Simulation summary

Formula & System & Functional & Remark & one-sigma scatter of initial-state 1s BE shifts among O atoms [eV] & min. O 1s ΔE$_{B}$ (initial state, vs. mean) [eV] & Initial-state E$_{B}$,max − ⟨E$_{B}$⟩ for the O 1s level of these atoms [eV] \\
\hline
amorphous In-Ga-Zn oxide (In:Ga:Zn = 2:3:1) & 102 O atoms, defect-free, quenched sample 6 & r²SCAN & not checked against measurements; a learned potential made the glass & 0.40 & -1.01 & 1.09 \\